formula & symmetry & case & theory & remark & result \\
\hline
cubic potassium hexachlororhenate & - & +3% uniaxial strain parallel to [001] & PBEsol & not the ground state & magnetic moment 0.33 μB per atom \\
Ba$_{4}$BiI$_{5}$ & Immm, #71 & strained +2.25% in shear between [010] and [001] & GW (G0W0@r²SCAN) & - & calculated band gap 2.46 eV \\
C$_{10}$H$_{18}$Br$_{2}$N$_{4}$S$_{2}$Sn & P$\bar{1}$, #2 & -2.4% uniaxial strain parallel to [010] & HISS & doubtful: the cells may differ in a second way, such as a distortion that only some of them made, so their differences needn't come from the stated change & electron effective mass 2.65 electron masses \\
alpha-nitrogen & Pa$\bar{3}$, #205 & -3.6% [110] uniaxial strain, lateral dimensions fixed & rev-vdW-DF2 & - & electron effective mass 1.69 electron masses \\
MoRh$_{5}$ & Cmmm, #65 & - & PBEsol & - & bulk modulus 295 GPa \\
LaNiO6Br & P312 & on the lattice of LaNiO6I & r²SCAN+rVV10 & - & calculated band gap 0.88 eV \\
ZnLuAlTe$_{4}$ & I$\bar{4}$, #82 & - & HSE06 & - & electron effective mass 0.45 electron masses \\
B$_{5}$N$_{4}$P & Imm2, #44 & - & GFN1-xTB (tight binding) & - & calculated band gap 3.23 eV \\